At the r²SCAN+rVV10 level, YB2(10-10) [P6/mmm] grown on Cu(111) [Fm-3m] shows a work of separation of 3.81 J/m2, a shortest film–substrate distance of 1.94 Å and an interfacial contact potential of 0.0472 eV.
According to r²SCAN+rVV10 with HSE06 band edges, the CoSn(10-10) [P6/mmm]/AgGaS2(110) [I-42d] contact (remark: this method failed a lab check: a barrier's change between two metals on one substrate) has an E_c − E_F at the interface of 0.729 eV and an E_F − E_v at the interface of 1.54 eV.
At the r²SCAN+rVV10 level, NaRhO2(0001) [R-3m] grown on RhF3(01-12) [R-3c] shows a work of separation of 1.71 J/m2, a shortest film–substrate distance of 2.14 Å and an interface dipole barrier of -5.78 eV.
At the r²SCAN+rVV10 level, Fm-3m Rb2O(111) on Fm-3m RbF(100) shows a work of separation of 0.270 J/m2, a shortest film–substrate distance of 2.84 Å and an interface dipole barrier of -0.267 eV.
At the r²SCAN+rVV10 with HSE06 band edges level, F-43m InAs(110) on Pnma Ca2Ge(011) shows a valence band offset (InAs relative to Ca2Ge) of -0.764 eV and a conduction band offset (InAs relative to Ca2Ge) of -1.17 eV.
At the r²SCAN+rVV10 with HSE06 band edges level, SrS(100) [Fm-3m]/ThS2(100) [Pnma] shows a valence band offset (SrS relative to ThS2) of 1.14 eV and a conduction band offset (SrS relative to ThS2) of 2.91 eV.
At the r²SCAN+rVV10 with HSE06 band edges level, Fm-3m ScSe(100) on Pa-3 SrN2O6(100) (remark: this method failed a lab check: a barrier's change between two metals on one substrate) shows an E_c − E_F at the interface of 0.725 eV and an E_F − E_v at the interface of 5.06 eV.
At the r²SCAN+rVV10 with HSE06 band edges level, MoO3(100) [Pnma]/Si(100) [Fd-3m], lattice match 2 shows a valence band offset (MoO3 relative to Si) of -2.41 eV and a conduction band offset (MoO3 relative to Si) of -0.327 eV.